With DLPNO-CCSD(T)/CBS//B3LYP-D4 plus ωB97M-V/SMD solvation, we obtain for the process H2O + Ge(OH)(GeH3)(SiH3)2 → Ge(OH)2(GeH3)(SiH3) + SiH4 in the aqueous phase (un-ionized molecules at 1 M in pure water, without explicit solvation) (remark: checked against only a few measurements) a ΔrG(25 °C) of -21.1 kJ/mol.
With ωB97M-V/C-PCM//B3LYP-D4, we obtain for the process Si(OH)(CH3)3 + HF → CH4 + SiF(OH)(CH3)2 in the aqueous phase (un-ionized molecules at 1 M in pure water, without explicit solvation) (remark: checked against only a few measurements) a ΔrG(25 °C) of -153.1 kJ/mol.
Calculations on the aqueous reaction HF + [BF2(OH)(OSiH3)]⁻ → [BF3(OH)]⁻ + SiH3(OH) (un-ionized molecules at 1 M in pure water, without explicit solvation) with LC-ωPBE-D3(BJ)/SMD//B3LYP-D4 (remark: ωB97M-V favors borates' fluorination far too much, to judge by measurements; the continuum hydrates HF too weakly; continuum solvation is poor at so high a charge) yield a ΔrG(25 °C) of -46.0 kJ/mol.
Calculations on the process CH3C(O)OOH + Si(SiH3)2(OSiH3)2 → CH3COOH + Si(SiH3)(OSiH3)3 in the aqueous phase (un-ionized molecules at 1 M in pure water, without explicit solvation) with LC-ωPBE-D3(BJ)/SMD//B3LYP-D4 (remark: checked against only a few measurements) yield a ΔrG(25 °C) of -542.3 kJ/mol.
With r2SCAN-D4/SMD//B3LYP-D4, we obtain for the aqueous reaction Si(OCH3)(OSiH3)3 + HF → SiF(OCH3)(OSiH3)2 + SiH3(OH) (undissociated molecules at 1 mol/L in pure water, no explicit solvent) (remark: checked against only a few measurements; the continuum hydrates HF too weakly) a ΔrG(25 °C) of -30.8 kJ/mol.
With LC-ωPBE-D3(BJ)/SMD//B3LYP-D4, we obtain for the process H2O + Si(OH)(OSiH3)(NHSiH3)2 → SiH3(NH2) + Si(OH)2(OSiH3)(NHSiH3) in the aqueous phase (un-ionized molecules at 1 M in pure water, without explicit solvation) (remark: checked against only a few measurements) a ΔrG(25 °C) of -29.6 kJ/mol.
With PBE0-D3(BJ)/SMD//B3LYP-D4, we obtain for the process H2O + Si(SiH3)3(SiH2OH) → SiH2(OH)2 + SiH(SiH3)3 in the aqueous phase (un-ionized molecules at 1 M in pure water, without explicit solvation) (remark: checked against only a few measurements) a ΔrG(25 °C) of -83.3 kJ/mol.
Calculations on the process HCl + InCl2(PH2)(H2O) → PH3 + InCl3(H2O) in the aqueous phase (un-ionized molecules at 1 M in pure water, without explicit solvation) with PBE0-D3(BJ)/SMD//B3LYP-D4 (remark: checked against only a few measurements) yield a ΔrG(25 °C) of -42.5 kJ/mol.
Calculations on the aqueous HCl + Sn(OH)3(OIn(OH)2(H2O)) reaction that gives In(OH)3(H2O) + SnCl(OH)3 (un-ionized molecules at 1 M in pure water, without explicit solvation) with DLPNO-CCSD(T)/CBS//B3LYP-D4 plus ωB97M-V/SMD solvation (remark: checked against only a few measurements) yield a ΔrG(25 °C) of -50.6 kJ/mol.
Calculations on the process H2O2 + InCl2(AsH2)(H2O) → H2O + InCl2(OAsH2)(H2O) in the aqueous phase (un-ionized molecules at 1 M in pure water, without explicit solvation) with DLPNO-CCSD(T)/CBS//B3LYP-D4 plus ωB97M-V/SMD solvation (remark: checked against only a few measurements) yield a ΔrG(25 °C) of -270.3 kJ/mol.
Calculations on the formation of AlF3(H2O) and Al(OH)3(H2O) from HF and Al(OH)2(OAlF2(H2O))(H2O) in aqueous solution (un-ionized molecules at 1 M in pure water, without explicit solvation) with ωB97M-V/SMD//B3LYP-D4 (remark: checked against only a few measurements; the continuum hydrates HF too weakly) yield a ΔrG(25 °C) of -16.5 kJ/mol and a reaction electronic energy of 0.8 kJ/mol.
With r2SCAN-D4/SMD//B3LYP-D4, we obtain for the process H2O + Zr(OH)3(NHZrF3) → Zr(OH)3(NH2) + ZrF3(OH) in the aqueous phase (un-ionized molecules at 1 M in pure water, without explicit solvation) (remark: checked against only a few measurements) a ΔrG(25 °C) of -67.0 kJ/mol.
Calculations on the process CH3C(O)OOH + Ge(OH)3(SiH3) → CH3COOH + Ge(OH)3(OSiH3) in the aqueous phase (un-ionized molecules at 1 M in pure water, without explicit solvation) with ωB97M-V/SMD//B3LYP-D4 (remark: checked against only a few measurements) yield a ΔrG(25 °C) of -448.2 kJ/mol and a reaction electronic energy of -452.7 kJ/mol.
With LC-ωPBE-D3(BJ)/SMD//B3LYP-D4, we obtain for the process Si(OH)3(CH2NH2) + H2O → CH3(NH2) + Si(OH)4 in the aqueous phase (un-ionized molecules at 1 M in pure water, without explicit solvation) (remark: checked against only a few measurements) a ΔrG(25 °C) of -113.5 kJ/mol.
Calculations on the process HF + SiH(OH)(GeH3)(SiH3) → SiF(OH)(GeH3)(SiH3) + H2 in the aqueous phase (un-ionized molecules at 1 M in pure water, without explicit solvation) with ωB97M-V/C-PCM//B3LYP-D4 (remark: checked against only a few measurements) yield a ΔrG(25 °C) of -113.2 kJ/mol.
Calculations on the aqueous HF + B(NH2)2(NHB(OH)2) reaction that gives B(NH2)3 + BF(OH)2 (un-ionized molecules at 1 M in pure water, without explicit solvation) with r2SCAN-D4/SMD//B3LYP-D4 (remark: ωB97M-V favors borates' fluorination far too much, to judge by measurements; the continuum hydrates HF too weakly) yield a ΔrG(25 °C) of -54.0 kJ/mol.